[SCAN+rVV10] LuScB2O6 (space group R-3, rhombohedral): LuBO3–ScBO3 mixing energy (R-3c endmembers as reference) = -2.010 meV atom⁻¹